Simulation summary

Formula; System; Theory; Remark; Result
bond scission in Si₂H₆* giving SiH₃SiH₂* + H* on Si-terminated tetragonal WSi₂(112) after adsorption of an additional 9.6 Si atoms nm⁻²; surface cell area 1.24 nm²; optB88-vdW//rev-vdW-DF2; "the same calculation in rev-vdW-DF2 missed its lab check on clean surfaces' barriers; the surface itself rearranges"; "forward activation barrier from the adsorbed reactant 0.52 eV; reverse reaction barrier with respect to separately adsorbed products 1.17 eV; transition-state energy relative to the gas-phase reactant -0.19 eV; change in transition-state energy from the clean surface, with both energies relative to the gas -0.10 eV"
Langmuir–Hinshelwood step H₂* + Cl* → HCl* + H* on Si-terminated Mo₅Si₃(110); -; r2SCAN+rVV10//rev-vdW-DF2; the same calculation in rev-vdW-DF2 missed its lab check; reaction barrier referenced to the separately adsorbed reactants 1.34 eV